Simulation summary

crystal & symmetry & theory & volume [Å³/atom] \\
\hline
MnKH₃ & Pm3̄m & DFT-r2SCAN & 12.3 \\